B- and P-doped silica glass with B:P:Si = 3:2:14 (simulated as Si₂₈B₆P₄O₇₅), reaction P-O + H2O → P-OH + H-O of one molecule with one P-O bond, at one 1.57 Å bond picked as typical, with the attacked P bonded to 4 O, and the leaving O to 1 P and 1 Si at an angle of 127° to the bond, before the molecule comes by r²SCAN+rVV10 (remark: the glass is a bond-switching model) → net Bader charge of the phosphorus atom under attack 3.77 e, leaving O Bader charge -1.60 e
PSG with a 1:8 P:Si atomic ratio (modeled as Si₃₂P₄O₇₄), reaction P=O + H2O → P(OH)-OH of one molecule with one P=O bond, at one 1.45 Å bond picked for a low transition state and for a low product, with the attacked P bonded to 4 O, and the double bond's O to 1 P, in the product by r²SCAN+rVV10 (remark: the glass is a bond-switching model) → net Bader charge of the phosphorus atom under attack 3.77 e, q_Bader(double-bond O) -1.40 e, Bader charge on the O atom of the molecule -1.42 e, partial charge (Bader) on the transferred H 0.67 e